Computed values

Q: What does HSE give for Lu substituting for Y in YScO4 (space group Cm) (1 in 4)?
A: The calculated widest gap near the Fermi level is 5.380 eV and the calculated gap between filled and empty levels is 5.380 eV.

Task: estimate the r2SCAN+SOC result for the (101) surface of Ta5Cu4Ge4 (space group I4/m) (3.4 Å film).
Answer: density of states within about 0.2 eV of the Fermi level 0.730 states/eV per atom

Q: What does r2SCAN+SOC give for the Ba5Ca(10-10) surface (space group P-62m, No. 189) (19.1 Å thick film) (remark: doubtful: the cells may differ in a second way, such as a distortion that only some of them made, so their differences needn't come from the stated change)?
A: The density of states within about 0.2 eV of the Fermi level is 1.634 states/eV per atom.

Task: estimate the GGA-PBEsol result for neutral Sr_i in SrHfCu4Al2 (space group P-6m2, No. 187) (32-site supercell, all Δμ = 0 relative to the elemental phases).
Answer: defect formation energy 2.06 eV

Task: estimate the TM result for the ScHf2Si2(100) surface (space group P4/mbm, No. 127) (14.0 Å thick film) (remark: doubtful: it includes the strain energy of another functional's geometry).
Answer: surface energy 2.44 J/m²

Q: What does HSE give for neutral B_i in Pt3Au (space group R-3m, No. 166) (calculated in a cell of 36 atoms)?
A: The density of states within about 0.4 eV of the Fermi level is 0.773 states/eV per atom.

Q: What does r2SCAN0 give for Pb7S6Se (space group R-3, No. 148)?
A: The calculated widest gap near the Fermi level is 1.917 eV and the calculated gap between filled and empty levels is 1.917 eV.

Q: What does mBEEF give for the InAu2SbBi2(11-20) surface (space group R3m, No. 160) (9.4 Å thick film) (remark: doubtful)?
A: The density of states within about 0.2 eV of the Fermi level is 0.473 states/eV per atom.